Calculated properties

formula	space group	system	method	result
AlZnIr₄Fe₂	P4/mmm	-	DFT (r2SCAN)	mass per unit volume 14.95 g/cm^3; signed distance to the hull of all other phases (positive above) -11 meV/atom; crystal binding energy relative to isolated atoms 5.82 eV atom⁻¹; density of states at the Fermi level 0.15 per eV per atom
BeCo₃W₂	P6₃/mmc	-	DFT (r2SCAN)	formation energy from the elements 0.00 eV atom⁻¹
manganese sulfide	I4/m	-	hybrid DFT (HSE06)	magnetic moment 0.00 Bohr magnetons per atom
PdBaO₂	C2/c	-	the learned potential PET-MAD, at its own relaxed structure and not DFT's	volume after relaxation with a machine learning potential 18.76 Å3/atom; formation energy ΔEf with structures relaxed and evaluated by a machine-learned interatomic potential -1.826 eV atom⁻¹; ΔE_MLIP vs. competing phases (all phases MLIP-relaxed) 1 meV/atom
Nb₂TiMg	P4/nmm	-	DFT (r2SCAN)	mass per unit volume 5.63 g/cm^3; signed distance to the hull of all other phases (positive above) 36 meV/atom; crystal binding energy relative to isolated atoms 4.78 eV atom⁻¹; density of states at the Fermi level 1.21 per eV per atom
Bi₂Sb₂TeSe₅	P1̄	-	r2SCAN+rVV10	magnetic moment 0.00 Bohr magnetons per atom
Al₂FeNiS₅	P222₁	-	r2SCAN+rVV10	formation energy from the elements -0.90 eV atom⁻¹
Ni₃SiH (110)	Pm3̄m	no spin	DFT (r2SCAN)	surface energy σ 1.71 J m-2